Calculated properties

r2SCAN run on excess Ta atom dissolved in fluorosilicate glass (SiOF) at 7% F, charge state 0, ground-state site in each structural model, averaged over models (remark: the glass is a bond-switching model) finished: Bader charge of Ta = 1.85 e, net spin moment = 1 μB